Formula & Method & Remark & Result \\
\hline
CH$_{2}$CHCC* → CHCHCC* + H* on Ru(10$\bar{1}$5) & harmonic transition-state theory on r2SCAN+rVV10//rev-vdW-DF2 & the same calculation in rev-vdW-DF2 missed its lab check on barriers & log10 of the forward rate constant in s⁻¹ (200 °C) 8.5; log10 of the forward rate constant in s⁻¹ (300 °C) 9.3; log10 of the forward rate constant in s⁻¹ (400 °C) 9.9; log10 of the backward rate constant in s⁻¹ (300 °C, per site at unit coverages) 7.6 \\
Mo(110) surface reaction step Al(CH$_{3}$)$_{2}$(s) + MoF$_{6}$(s) → Al(CH$_{3}$)$_{2}$F(s) + MoF$_{5}$(s), with (s) denoting an adsorbed surface species & harmonic transition-state theory on optB88-vdW//rev-vdW-DF2 & the same calculation in rev-vdW-DF2 missed its lab check on barriers; an adsorbed state has a lower form, perhaps behind a barrier; only an estimate, as no saddle converged & log10 of the forward rate constant in s⁻¹ (200 °C, per site at unit coverages) 13.0; log10 of the forward rate constant in s⁻¹ (300 °C, per site at unit coverages) 13.1; log10 of the forward rate constant in s⁻¹ (400 °C, per site at unit coverages) 13.1 \\